When an isolated Pt impurity in B27 TiSi is calculated with r2SCAN (remark: it replaces Si; with a chemical potential of -0.59 eV for the replaced atom), the enthalpy of solution from the pure element is -0.20 eV.

When an isolated Se impurity in D03 Ta3W is calculated with r2SCAN (remark: it replaces Ta; with a chemical potential of -0.01 eV for the replaced atom), the enthalpy of solution from the pure element is 0.22 eV.

When a dilute P solute in Zr2Fe3Si (space group P63/mmc) is calculated with r2SCAN (remark: it replaces Si; with a chemical potential of -1.6 eV for the replaced atom), the enthalpy of solution from the pure element is -2.00 eV.

We ran r2SCAN on an isolated Sn impurity in orthorhombic Co2Si (space group Pnma) (remark: it replaces Si; with a chemical potential of -0.96 eV for the replaced atom) and found that its enthalpy of solution from the pure element is 1.60 eV.

When an isolated Al impurity in hexagonal Co2Ta9S6 (space group P-62m) is calculated with r2SCAN (remark: it replaces Co; with a chemical potential of -0.43 eV for the replaced atom), the enthalpy of solution from the pure element is -0.20 eV.

We ran r2SCAN on an isolated S impurity in L21 Co2FeAl (remark: it replaces Al; with a chemical potential of -1.12 eV for the replaced atom) and found that its enthalpy of solution from the pure element is 0.16 eV.

When an isolated Au impurity in hexagonal Cu3Sn (space group P63/mmc) is calculated with r2SCAN (remark: it replaces Sn; with a chemical potential of 0.0 eV for the replaced atom), the enthalpy of solution from the pure element is -0.21 eV.

We ran r2SCAN on an isolated In impurity in hexagonal Pt2Sn3 (space group P63/mmc) (remark: it replaces Sn; with a chemical potential of -0.13 eV for the replaced atom) and found that its enthalpy of solution from the pure element is -0.44 eV.

We ran r2SCAN on an isolated Zn impurity in monoclinic Y5Ru2 (space group C2/c) (remark: it replaces Ru; with a chemical potential of -0.91 eV for the replaced atom) and found that its enthalpy of solution from the pure element is -0.32 eV.

When an isolated Mn impurity in monoclinic V3Se4 (space group C2/m) is calculated with r2SCAN (remark: it replaces V; with a chemical potential of -1.92 eV for the replaced atom), the enthalpy of solution from the pure element is -1.40 eV.

When an isolated Sb impurity in Al is calculated with r2SCAN (remark: it replaces Al), the enthalpy of solution from the pure element is 1.33 eV, the solution energy E_sol at solute saturation is 1.87 eV, the volume change is 12.1 Å³ per solute atom and the E_bind of the solute with its most strongly bound neighboring vacancy is 0.37 eV.

When an isolated As impurity in orthorhombic Y3Cu4Ge4 (space group Immm) is calculated with r2SCAN (remark: it replaces Ge; with a chemical potential of -0.69 eV for the replaced atom), the enthalpy of solution from the pure element is -1.28 eV.